DFT results

| Compound | Space group | Case | Functional | Result |
|---|---|---|---|---|
| YAg$_7$Al$_5$ | #5 | - | DFT-PBEsol | density of states within about 0.4 eV of the Fermi energy 0.294 states/eV per atom |
| SrCa$_4$Bi$_2$O$_2$ | #25 | - | SevenNet-0 (machine-learned potential) | formation energy -1.79 eV per atom |
| La$_3$InO$_6$ | #36 | P-on-O substitution (site 4 of 4), 1 in 24 | DFT-HSE06 | calculated max. energy gap near E$_F$ 1.709 eV; calculated energy gap between occupied and unoccupied states 1.709 eV; total magnetization of the cell 1 μ_B; largest local spin magnetic moment μ$_{spin}$ 0.506 μ_B |
| Ni$_2$Ag$_2$In$_5$Bi (11-20) surface | #156 | 9.0 Å film | DFT-PBEsol | density of states within about 0.2 eV of the Fermi energy 0.449 states/eV per atom |
| Zr$_2$NbSe$_6$ | #12 | 2D sheet, 2 layers | HSE06+D3(BJ) | density of states within about 0.2 eV of the Fermi energy 0.279 states/eV per atom |
| CaMg$_3$Cu$_3$ (0001) surface | #176 | 10.6 Å film | DFT-r2SCAN | mean nearest-neighbour distance 2.644 Å; slab thickness between the outermost nuclei 8.648 Å; closest atom–atom distance 2.493 Å |
| Pt$_4$CoCuAl$_6$ | #139 | - | r2SCAN-L | calculated band gap 0.00 eV |
| Ti$_3$Ge (1 1 0) surface | #63 | 10.0 Å film | DFT-r2SCAN | density of states within about 0.2 eV of the Fermi energy 0.946 states/eV per atom |
| YNbAsO | #129 | neutral Nb vacancy, 32-atom cell | PBEsol+DMFT | largest long-lived d-shell local moment in the paramagnetic state 0.137 μ_B; largest instantaneous d-shell moment m$_{inst}$ 1.718 μ_B |
| Mg$_4$Ag$_5$Bi (1 1 0) surface | #123 | 4.8 Å film | DFT (LDA) | work function φ 3.78 eV |
| Sn4BiP2 | C2/m | - | BEEF-vdW | density of states within about 0.4 eV of the Fermi energy 0.419 states/eV per atom |
| Zr$_4$NbN$_4$ (1 0 0) surface | #87 | 10.6 Å film | DFT-PBEsol | work function φ 2.61 eV |